Calculations on CNb2O (Imm2, No. 44) with r2SCAN meta-GGA yield a computed band-gap energy of 0.15 eV.